Simulation summary

Calculations on Si(001)/NiSi$_2$(001) heterointerface with Ga atoms occupying Si sites (1.69×10¹⁴/cm²) with r2SCAN (remark: an idealized interface; this method failed its lab check) yield a substitutional impurity energy in the bulk of the silicon, referenced to the principal interfacial site of 0.80 eV, an energy change on moving the dopant from the main interface site to the Si lattice site in the seventh atomic layer on the Si side of 0.68 eV, a dopant energy on the Si lattice site in the third Si atomic layer from the interface, relative to the primary interface site of 0.24 eV, a substitutional impurity energy in the second atomic plane of silicon, referenced to the principal interface site of 0.14 eV, a total energy with the impurity replacing Si in the first atomic layer of Si minus that with it at the main interface site of 0.15 eV and an energy at the Si site in the second atomic layer of NiSi$_2$ relative to the main interface site of 0.00 eV.
With r2SCAN+rVV10, we obtain for Bi(01$\bar{1}$2) [R$\bar{3}$m] deposited on Si$_2$N$_2$O(010) [Cmc2$_1$] a shortest nearest-neighbour distance across the interface of 2.81 Å and a dipole potential step across the interface of -1.75 eV.
Calculations on an YCu$_2$/ZnO(0001) stack with r2SCAN yield an interfacial energy of -4.29 J m⁻².
With HSE06 with spin–orbit coupling, we obtain for the GaAs–In$_{0.25}$Ga$_{0.75}$As$_{0.375}$P$_{0.625}$ heterointerface, strained to GaAs (001) a conduction band offset ΔE$_c$ (positive if lower in GaAs) of 0.106 eV, a valence band offset ΔE$_v$ (positive if lower in In$_{0.25}$Ga$_{0.75}$As$_{0.375}$P$_{0.625}$) of 0.224 eV, a theoretical bandgap of GaAs of 1.304 eV and a theoretical bandgap of In$_{0.25}$Ga$_{0.75}$As$_{0.375}$P$_{0.625}$ of 1.634 eV.
With r2SCAN+rVV10, we obtain for P4mm BaTiO3(210) on I-42d CuAlTe2(110) an interfacial work of separation of 1.01 J m⁻² and a shortest nearest-neighbour distance across the interface of 1.74 Å.
With r2SCAN, we obtain for the largely disordered Ba$_3$Pt–amorphous ZrO$_2$ interface, with 2 interfacial O atoms per nm² (remark: a learned potential made the glass; this method failed its lab check) an eWF of 3.382 eV.
Calculations on the LaGaO$_3$–LaAl$_{0.25}$Sc$_{0.75}$O$_3$ heterointerface, strained to LaGaO$_3$ (001) with a dielectric-dependent hybrid with spin–orbit coupling yield a valence band offset ΔE$_v$ (positive if lower in LaAl$_{0.25}$Sc$_{0.75}$O$_3$) of -0.177 eV, a theoretical bandgap of LaGaO$_3$ of 5.822 eV and a theoretical bandgap of LaAl$_{0.25}$Sc$_{0.75}$O$_3$ of 6.283 eV.
With r2SCAN+rVV10, we obtain for AlN(10$\bar{1}$0) [P6$_3$mc] deposited on RuO$_2$(110) [P4$_2$/mnm] (remark: this method missed its lab check) a static dielectric constant κ of the film's parent bulk crystal perpendicular to the interface of 7.74 and a bulk high-frequency dielectric constant of the film material along the film normal of 4.19.
With r2SCAN+rVV10, we obtain for Hf(10$\bar{1}$0) [P6$_3$/mmc] deposited on SrZn$_2$P$_2$(10$\bar{1}$1) [P$\bar{3}$m1] (remark: this method failed a lab check: work of separation) an interfacial work of separation of 2.03 J m⁻².
Calculations on a PbI$_2$/SnS heterobilayer with r2SCAN+rVV10 yield an interfacial binding energy (E$_b$) of 12.18 meV/Å², an interlayer spacing of 3.561 Å and an interlayer dipole step of -0.073 eV.
With r2SCAN with hybrid band edges, we obtain for a film of amorphous La$_{0.7}$Al$_{0.3}$O$_{1.5}$ on SiGe (remark: a learned potential made the glass; this method failed its lab check) an electron barrier height of 2.36 eV and a hole barrier height of 2.265 eV.
With HSE06 with r2SCAN's spin-orbit shift, we obtain for ZrSe2 on Mo0.75W0.25Te2 (remark: unreliable, as it has next to no gap) a theoretical bandgap of Mo$_{0.75}$W$_{0.25}$Te$_2$ of 1.328 eV and a theoretical bandgap of ZrSe$_2$ of 1.075 eV.
With r2SCAN+rVV10 with HSE06 band edges, we obtain for SiO$_2$(001) [I$\bar{4}$2d] on top of Ca$_2$Sn(100) [Pnma] a valence band offset ΔE$_v$ (positive if lower in Ca$_2$Sn) of -6.71 eV and a conduction band offset ΔE$_c$ (positive if lower in Ca$_2$Sn) of 0.74 eV.
With r2SCAN, we obtain for a Pt$_5$Ga$_3$/ZnO(000$\bar{1}$) stack an interfacial energy of 1.01 J m⁻².
Calculations on a Ba/6H-SiC(0001) stack with r2SCAN with HSE06 band edges (remark: this method failed its lab check) yield an n-type Schottky barrier of 0.90 eV and a p-type Schottky barrier of 2.01 eV.
Calculations on P6/mmm MgB2(10-10) on P42/mmc PtS(100) with r2SCAN+rVV10 (remark: this method failed a lab check: work of separation) yield an interfacial work of separation of 3.07 J m⁻².
With r2SCAN+rVV10, we obtain for Pb(111) on YTaO$_4$(010) an interfacial separation of 2.94 Å.
With r2SCAN+rVV10 with HSE06 band edges, we obtain for Tl(0001) on CaCO$_3$(10$\bar{1}$4) an n-type Schottky barrier of 3.14 eV.
Calculations on amorphous Si0.5Ta0.5O1.93N0.21 on 4H-SiC with r2SCAN (remark: a learned potential made the glass) yield an insulator density of 4.773 g/cm³ and a high-frequency dielectric constant of the insulator of 3.144.
Calculations on monolayer WSSe (S side down) on IrTe2 with r2SCAN+rVV10 with HSE06 band edges (remark: this method failed a lab check: a barrier's change between two contacts, against spectra) yield an n-type Schottky barrier of 0.842 eV and a p-type Schottky barrier of 1.088 eV.
With r2SCAN with HSE06 band edges, we obtain for a C$_{49}$-TiSi$_2$/InGaAs$_2$(110) stack (remark: this method failed a lab check: a barrier's change between two contacts on one III–V crystal; this method failed a lab check: a barrier's change between two nitrides or other such compounds on Si or Ge) an n-type Schottky barrier of 0.16 eV and a p-type Schottky barrier of 0.36 eV.
With r2SCAN+rVV10, we obtain for CoAl(110) [Pm$\bar{3}$m] deposited on CaP(10$\bar{1}$0) [P$\bar{6}$2m] (remark: this method failed a lab check: work of separation) an interfacial work of separation of 2.20 J m⁻².
With r2SCAN with HSE06 band edges, we obtain for a CaSi/Si(111) stack, with Sn segregation (remark: this method failed its lab check) an n-type Schottky barrier of 0.75 eV and a p-type Schottky barrier of 0.36 eV.
With r2SCAN+rVV10, we obtain for Cu(001) on MoB(110) an interfacial work of separation of 3.35 J m⁻², a W$_{ad}$ (capped at 2γ_metal) of 3.35 J m⁻², a contact angle (CA) of 49 degrees and an interfacial separation of 1.43 Å.
Calculations on CdS(11$\bar{2}$0) [P6$_3$mc] on top of SrMg$_2$N$_2$(10$\bar{1}$1) [P$\bar{3}$m1] with r2SCAN+rVV10 with HSE06 band edges yield a valence band offset ΔE$_v$ (positive if lower in SrMg$_2$N$_2$) of -1.54 eV and a conduction band offset ΔE$_c$ (positive if lower in SrMg$_2$N$_2$) of -2.29 eV.
Calculations on TiN(001) on MoSi-ended Mo3Si(001) (A15 structure) with r2SCAN+rVV10 yield an interfacial work of separation of 2.29 J m⁻², a W$_{ad}$ (capped at 2γ_metal) of 2.29 J m⁻², a contact angle (CA) of 73 degrees and an interfacial separation of 2.05 Å.
Calculations on a film of amorphous Si$_{0.8}$Ti$_{0.2}$O$_{1.71}$N$_{0.19}$ on 4H-SiC with dielectric-dependent PBE0 (remark: a learned potential made the glass) yield a theoretical dielectric film band gap (E$_g$) of 6.875 eV.
With r2SCAN+rVV10, we obtain for VIr$_3$(100) [Pm$\bar{3}$m] deposited on Ba$_3$TiS$_5$(001) [I4/mcm] (remark: this method failed a lab check: work of separation) an interfacial work of separation of 1.66 J m⁻².
Calculations on a film of amorphous GaNbO$_4$ on GaN with r2SCAN with hybrid band edges (remark: a learned potential made the glass; this method failed a lab check: barrier for electrons) yield an electron barrier height of 1.167 eV.
With r2SCAN+rVV10 with HSE06 band edges, we obtain for I4/mmm Sr2TiO4(001) on Pa-3 PtP2(100) a valence band offset ΔE$_v$ (positive if lower in PtP$_2$) of -2.98 eV and a conduction band offset ΔE$_c$ (positive if lower in PtP$_2$) of -1.20 eV.
With r2SCAN+rVV10, we obtain for a Mo$_{0.75}$W$_{0.25}$Te$_2$/PtTe$_2$ heterobilayer an interfacial binding energy (E$_b$) of 15.65 meV/Å², an interlayer spacing of 3.831 Å and an interlayer dipole step of -0.095 eV.
With r2SCAN+rVV10, we obtain for P63/mmc Co(0001) on F-43m SiC(110) (remark: this method failed a lab check: work of separation) an interfacial work of separation of 3.53 J m⁻².